HSE06 hybrid DFT predicts that the near-interfacial Pt_Si defect with H incorporated in Si₄O₅N₂-on-Si(001) (d_int = 3.4 Å (in Si, from interface #1)) (remark: one site in one model; this method missed its lab check) has a 195Pt isotropic hyperfine interaction at the main spin-bearing atom, charge state -2 of 36.3 MHz.